Simulation summary

a-HfO2 with a surface OH coverage of 6.7 per nm², reaction MoCl5 → MoCl4* + Cl* at a full inhibitor layer of ethanol (bound by EtOH + OH* → C2H5O* + H2O; 5.9 per nm²), 1.19 nm² surface unit cell / rev-vdW-DF2//r²SCAN+rVV10 (remark: not checked against measurements; from a constrained structure, not a true saddle; one patch of a glass that a learned potential made) / energy of the transition state with respect to the separated reactants: 0.96 eV / activation energy Ea referenced to the adsorbed state: 1.58 eV / ΔETS = ETS(with inhibitor) − ETS(without inhibitor), best site on each surface: 3.12 eV
Σ19 (331) twin boundary in B20 CoSi / DFT-r2SCAN (remark: not checked against measurements) / work of separation of the perfect crystal along the grain boundary planes: 4.74 J/m^2
Si2H6 adsorbed on Mo(110) precovered with 10.7 Si per nm², 1.12 nm² cell / rev-vdW-DF2 / longest intra-adsorbate Si-H bond length: 1.50 Å / Si–Si bond length in the adsorbate: 2.35 Å
bare non-crystalline InGaZnO4, C atom (bonded to 3 H and N; one of 2 alike) of intact adsorbed SiH3(NMe2), adsorbed at an areal density of 0.86/nm² / HSE06 ΔSCF on r²SCAN+rVV10 geometries (remark: its lab check passed, but had no case like this; one small patch, and a learned potential made the glass; at best metastable, as a reacted form is lower) / C 1s core-level binding energy (CLBE, from the surface's pre-adsorption vacuum level, aligned to one measured peak): 291.22 eV
ferroelectric o-phase (Pca21) Hf0.5Zr0.5O2 (001) layer between two grounded Mo (110) contacts, 8 cation planes thick, ordered alloy, bcc Mo strained to fit the film, abrupt single-domain model, polarization counted from cubic fluorite, with 1/2 O removed and 1/2 N added for each outermost cation at its top interface / LDA on r²SCAN+rVV10 geometries (remark: not checked against measurements; such voltages were far off in lab checks, mostly with the wrong sign) / Vbi at D = 0 (top electron barrier minus bottom): -0.08 V
(2×1) Si(100) with F on every dimer atom, one each, etch step (*Si)2GeF2 → the surface without it + GeF2(g) (GeF2 leaving; once the site has reacted with 1 F2; Ge in place of the reacting Si atom), surface unit cell of 1.18 nm² / transition-state theory on rev-vdW-DF2//r²SCAN+rVV10 (remark: r2SCAN+rVV10 missed its lab check on barriers; the products lie above the transition state) / lg(k/s⁻¹) for passage over the barrier at 25 °C: -12.6 / lg(k/s⁻¹) for passage over the barrier at 250 °C: -1.1 / lg(k/s⁻¹) for passage over the barrier at 600 °C: 5.0
alpha-CaF2, N at an interstitial site / DD-RSH-CAM (remark: a lower state may be missing; the guest may have taken a host atom's site; the host's gap may be too wide; this method missed its lab check) / triple acceptor level (3−/2−) above Ev: 11.37 eV / triple acceptor level (3−/2−) below Ec: 1.97 eV
an isolated pair of neutral Ti and Au atoms, lowest electronic state found, spin-unrestricted / scalar-relativistic PBE0 (remark: unlike r2SCAN's) / net unpaired electron count at an internuclear distance of 0.35 Å: 1
ordered Ga0.125Al0.875N (space group #8), Zn at an interstitial site, ordered alloy / G0W0@r²SCAN + r²SCAN relaxation energies (remark: a charge may not be stable; a lower state may be missing; the host's gap may be too narrow; not converged with the cell's size; not checked against measurements) / transition level (2−/0) above Ev: 5.48 eV
gas-phase reaction Al(CH3)ClI → AlI + CH3Cl / transition-state theory on r²SCAN-D4//PBE0-D3(BJ) with Lindemann falloff (remark: the same calculation in ωB97M-V missed its lab check on main-group rates; the program warned about an electronic state) / log10 k (s⁻¹) at 300 °C in 100 Pa N2: -24.1
interstitial F at the coincidence interface of B20 CoSi(001) with N-terminated TiN(111), one solute atom per 1.15 nm², matched at 6:15 surface cells, rotated by 0°, TiN strained by 1.5% and -2.4% / DFT-r2SCAN (remark: this method missed its lab check; an idealized interface, with no sites tried inside the TiN; may not be fully relaxed; the host has moments that may be an artifact; the interface was relaxed in a higher electronic state) / change in ideal work of separation per segregant atom, Rice-Wang thermodynamic model, segregant on the CoSi fracture surface (negative if embrittling): -2.19 eV / shift in the work of separation per unit interface area due to segregation, for cleavage leaving the solute on CoSi: -0.30 J/m^2
AlHf (space group #63), hop of a host Hf atom into an adjacent Hf vacancy, jump vector (1, 0, 0) in fractional coordinates, jump length 3.25 Å / RPBE + a wind-force scattering model (remark: the same calculation in r2SCAN missed its lab check; its sign is often wrong in transition metals) / electron-wind parameter K = ρZ_wind for I ∥ jump vector, counted negative when the wind drives the atom along the electron flow: 78 μΩ·cm
a-In-Ga-Zn-O (In:Ga:Zn = 1:2:1) containing an F_i defect, fluoride when the charge is -1, F bridging In, Zn and Zn at 2.12, 2.14 and 2.31 Å respectively, Fermi level at the CB minimum, chemical potential set by ½F2 / DFT-r2SCAN (remark: a learned potential made the glass; not checked against measurements; one site in one model) / defect formation energy E^f[X^q] for q = -1: -3.28 eV
Sc + Se system (two neutral atoms in free space), lowest-energy state found, with respect to the isolated atoms / scalar-relativistic LDA (remark: not checked against measurements) / energy relative to the separated atoms at R = 0.25 Å: 7760.4 eV / energy relative to the separated atoms at R = 0.3 Å: 5047.1 eV / energy relative to the separated atoms at R = 0.35 Å: 3477.6 eV / energy relative to the separated atoms at R = 0.4 Å: 2486.1 eV / energy relative to the separated atoms at R = 0.45 Å: 1749.3 eV / energy relative to the separated atoms at R = 0.5 Å: 1252.5 eV
bixbyite In2O3 (space group Ia-3), Al on In's site, on the 8a site with 6 O neighbours at a mean 2.18 Å / r²SCAN with HSE06 band edges / max. stable charge state q: 2 e / lowest charge state that is stable: 0.00 e
Mn segregated to the coincidence interface between Cu(111) and W(110), substituting on the most compressed Cu site, one solute atom per 1.11 nm², matched at 10:8 surface cells, rotated by 5.3°, W strained by -0.3% and -2.3% / DFT-r2SCAN (remark: not checked against measurements; an idealized interface, with no sites tried inside the W) / ΔE_seg (bulk Cu substitutional reference, negative = exothermic segregation): 0.01 eV